formula & symmetry & case & method & cubic force at classical thermal amplitudes (% of harmonic) & four-phonon scattering as a percentage of all scattering of heat-carrying phonons & percent of lattice heat conduction due to interband phonon tunneling \\
\hline
hexagonal Nb3S4 & No. 176 & absolute temperature 300 K & r2SCAN meta-GGA & 15 & 3 & 2 \\